Simulation summary

compound	space group	case	method	remark	result
SiH₃Cl adsorbed at 2.4 (CH₃)₃CN nm⁻² precoverage on the Si-terminated tetragonal MoSi₂(112) surface	-	1.65 nm² cell	r2SCAN+rVV10//rev-vdW-DF2	the same calculation in rev-vdW-DF2 missed its lab check on clean surfaces	adsorption energy ΔE_ads (exothermic negative) -0.34 eV
reactant complex of the gas-phase abstraction Rh(MeCp)(chd) + H → Rh(cyclo[CH2CHCHCHCHCH])(MeCp) + H2	-	doublet; chd: 1,3-cyclohexadiene	PW6B95-D3(BJ)//ωB97X-D3(BJ)	not checked against measurements	enthalpy relative to the separated reactants at 298 K -106.5 kJ/mol
cubic diamond (carbon)	-	Mg_C–Be_C complex, charge 0, spin 1, about C3v symmetry, nucleus: C with 4 C at 1.54 to 1.55 Å, 2.52 Å from the atom with the most spin, mean of 3 alike	r2SCAN on HSE06 geometries	-	spin density integrated over the atom's Voronoi cell 0.011 electrons
hafnium diboride	P6/mmm, hexagonal	molybdenum diffusion by exchange with a vacancy, on Hf's site, paired with a vacancy of Hf, rich limits set by the pure elements or spontaneous vacancies, ignoring other compounds	optB86b-vdW on r2SCAN geometries	the same calculation in r2SCAN missed its lab check; may not be converged with the cell's size; a lower path may be missing; diffusion in real samples may be far faster	Q with thermal equilibrium vacancies (Hf-rich limit) 10.81 eV; Q with thermal equilibrium vacancies (B-rich limit) 7.69 eV
reaction Ru(Me-amd)2(CO)2* → Ru(Me-amd)(CO)2* + Me-amd* on Ru(10-15) precovered with 5.9 NH per nm²	-	1.69 nm² cell, Me-amd: N,N'-dimethylacetamidinate	RPBE//rev-vdW-DF2	the layer rearranges into a higher form than its reference, and a lower one may exist; the search may have missed a lower arrangement of the layer; the reactant is unbound in this method, so this means little	barrier height from the adsorbed reactant to the transition state 0.09 eV
amorphous In-Ga-Zn oxide (In:Ga:Zn = 1:3:6)	-	O atom (bonded to 1 Ga and 3 Zn at 1.84 to 2.14 Å), defect-free, quenched sample 7	r2SCAN with semicore states	such values missed their lab check; a learned potential made the glass	¹⁷O C_Q -2.27 MHz
a Si dangling bond (backed by three C) near the interface of SiO2 on 4H-SiC(11-20)	-	0.8 Å into the 4H-SiC from interface 1, total charge 0, reaction: Si-H + H′2 → Si-H′ + HH′	RPBE + transition-state theory with a kT/h prefactor	one path at one site in one model; an end point may not be fully relaxed; the path dips below its end; the products have a lower arrangement; the same calculation in HSE06 missed its lab check	log10 of the ZPE-corrected reverse rate constant in s⁻¹ at 125 °C -17.8; log10 of the ZPE-corrected reverse rate constant in s⁻¹ at 400 °C -5.0
polar Pca2₁ HfO₂ containing Sc on 12.5% of cation sites together with compensating O-site vacancies on 3.12% of O sites	-	(001) film at +2% biaxial strain, one quasi-random Hf28Sc4O62 cell, uniform polarization reversal with oxygen crossing the cation planes, through Pbcm	r2SCAN+rVV10	includes an atom's hop to another site	volume per cation site at the transition state 33.23 Å3; calculated energy band gap (at the transition state) 3.9 eV